Simulation summary

Calculations on P3S3O2 (I4/mmm) with vdW-DF (remark: doubtful: it includes the strain energy of another functional's geometry) yield a formation enthalpy of -0.2 eV per atom. Calculations on ordered Ag2Te0.5Se2.5 (#87) with DFT (PBEsol) yield a formation enthalpy of -0.1 eV per atom. Calculations on cesium silver fluoride (Cs2AgF5) (#123) with PET-MAD-S 1.6 (machine-learned potential) yield a formation enthalpy of -2.2 eV per atom. With vdW-DF-cx, we obtain for Li2CrOCl5 (Cm) (remark: doubtful: it includes the strain energy of another functional's geometry) a formation enthalpy of -1.6 eV per atom.